With PBEsol ΔSCF on r2SCAN+rVV10 geometries, we obtain for a Si atom (in CH4Si; bonded to H and C, and to 2 O of the surface) of the adsorbed product of the step O-H* + O-SiH2Me* → (O)2SiHMe* + H2 (earlier: SiH3Me binds at O-H and loses H as H2) on amorphous SiO2 bearing 4.1 OH groups per square nanometer (adsorption density 0.69 nm⁻²) (remark: not checked against measurements; one small patch, and a learned potential made the glass; the surface is metastable, as it has a lower form; the product may have lower forms) a core-level Si 2p3/2 binding-energy shift (relative to Si bonded to 3 H and C in gaseous SiH3Me) of 1.12 eV.
With r2SCAN ΔSCF on r2SCAN+rVV10 geometries, we obtain for a Si atom (in H2ISi; bonded to 2 H and I, and to N of the surface) of reacted SiH2I2 (split into H2ISi (on N) and I (with no bond to the surface)) on NH2/H-terminated Si(100)-(2×1) (one of each per dimer, all NH2 on the same side of the dimer row) (adsorption density 0.85 nm⁻²) (remark: not checked against measurements; other products may be lower) a Si 2p3/2 XPS chemical shift vs. Si bonded to 2 H and 2 I in SiH2I2 vapor of -1.68 eV, an initial-state contribution to the Si 2p3/2 core-level shift relative to Si bonded to 2 H and 2 I in gas-phase SiH2I2 of -0.37 eV and an electronic relaxation component of the Si 2p3/2 core-electron binding energy (CEBE) shift from Si coordinated by 2 H and 2 I in gas-phase SiH2I2 of -1.31 eV.